PBEsol+D3(BJ) predicts that AuPS2 (Pm, monoclinic) (remark: doubtful: it includes the strain energy of another functional's geometry) has an E_form of -0.1 eV/atom.
PBEsol gives SnSi3 (tin silicide) (P-4m2, tetragonal) an E_form of 0.1 eV/atom.
HSE06 gives ReCoSi (P-62m) (remark: doubtful: it includes the strain energy of another functional's geometry) an E_form of -0.2 eV/atom.
PBEsol gives Fe3CoSi4 (iron cobalt silicide) (R3, rhombohedral) an E_form of -0.7 eV/atom.
SevenNet-0 (machine-learned potential) predicts that the V-Fe-Ir compound VFeIr2 (Pmmm, orthorhombic) has an E_form of -0.4 eV/atom.
PBEsol gives the V-Hg compound VHg (R-3m, rhombohedral) (remark: not the ground state) an E_form of 0.4 eV/atom.
SevenNet-0+D3(BJ) (machine-learned potential) predicts that Cd4HgS4Te (Cm, monoclinic) has an E_form of -0.5 eV/atom.
PBEsol predicts that Ga6NP3As2 (Pm, monoclinic) has an E_form of -0.3 eV/atom.
rev-vdW-DF2 predicts that Sn2HfH8 (tin hafnium hydride) (C2/m, monoclinic) has an E_form of 0.2 eV/atom.
SOGGA gives Hf2NbS3Te3 (P3m1) (remark: doubtful: it includes the strain energy of another functional's geometry) an E_form of -1.0 eV/atom.
HSE06 predicts that Cs2Na2HfS4 (cesium sodium hafnium sulfide) (C222, orthorhombic) has an E_form of -1.5 eV/atom.
LDA predicts that the Ni-Au-Sn compound Ni2AuSn (Amm2, orthorhombic) (remark: doubtful: it includes the strain energy of another functional's geometry) has an E_form of -0.1 eV/atom.
PBEsol predicts that the Hf-Nb-Co-Cu compound HfNb3Co8Cu4 (Pm-3m, cubic) has an E_form of -0.1 eV/atom.
r²SCAN predicts that RhCo2Ni9 (P4/mmm) has an E_form of 0.0 eV/atom.
r²SCAN predicts that NiCuCl6 (nickel copper chloride) (R-3, rhombohedral) has an E_form of -0.5 eV/atom.
HSE06 gives MgZn3Hf4N8 (magnesium zinc hafnium nitride) (C2, monoclinic) an E_form of -1.1 eV/atom.
LDA gives W3VSe3Te5 (P3m1) (remark: doubtful: it includes the strain energy of another functional's geometry) an E_form of -0.3 eV/atom.
rMS-RPBEl gives MgHgS2 (magnesium mercury sulfide) (P3m1, trigonal) an E_form of -0.7 eV/atom.
PBEsol gives lanthanum antimonide (P4/mmm, tetragonal) (remark: doubtful) an E_form of -1.0 eV/atom. In the lab, LaSb (NaCl type, Fm-3m) shows a formation enthalpy of -70.8 kcal/mol.
PBEsol gives Pd6Ge2Si (P-62m) an E_form of -0.7 eV/atom.
mBEEF predicts that ScRh2PtB (scandium rhodium platinum boride) (P4/mmm, tetragonal) (remark: doubtful: it includes the strain energy of another functional's geometry) has an E_form of -0.9 eV/atom.
MACE-MPA-0+D3(BJ) (machine-learned potential) gives LiBiO2 (lithium bismuth oxide) (P2_1/m, monoclinic) an E_form of -1.7 eV/atom.
r²SCAN-L predicts that YbPt2 (Fd-3m) has an E_form of -1.2 eV/atom.
TM predicts that the Cu-Ni compound CuNi (Pmma, orthorhombic) has an E_form of 0.1 eV/atom.
vdW-DF predicts that HfZrVTe6 (R3) (remark: doubtful: it includes the strain energy of another functional's geometry) has an E_form of -0.6 eV/atom.
HSE06 gives cubic lead scandium tantalate an E_form of -2.4 eV/atom.
MACE-MPA-0 (machine-learned potential) predicts that BaCaCu8P4 (barium calcium copper phosphide) (C2/m, monoclinic) has an E_form of -0.4 eV/atom.
TM gives the Mg-Co-In compound MgCo4In3 (P4/mmm, tetragonal) (remark: doubtful: it includes the strain energy of another functional's geometry) an E_form of 0.1 eV/atom.
HSE06 predicts that Hg3Mg5S7Se (P3m1) has an E_form of -1.0 eV/atom.
r²SCAN gives TaSi3C4 (Amm2) an E_form of 0.0 eV/atom.
LDA predicts that Au2HgSnS2Te2 (Fmm2, orthorhombic) (remark: doubtful: it includes the strain energy of another functional's geometry) has an E_form of -0.1 eV/atom.
r²SCAN predicts that Pd3IrTe6 (palladium iridium telluride) (Cm, monoclinic) (remark: doubtful: it includes the strain energy of another functional's geometry) has an E_form of -0.2 eV/atom.